Simulation summary

PmAl3 in P63/mmc, elements: metals by r2SCAN → lowest formation energy of an A_B + B_A antisite defect pair 3.80 eV
Fe7Ge4 in Cmcm by r2SCAN → lowest formation energy of an A_B + B_A antisite defect pair 0.71 eV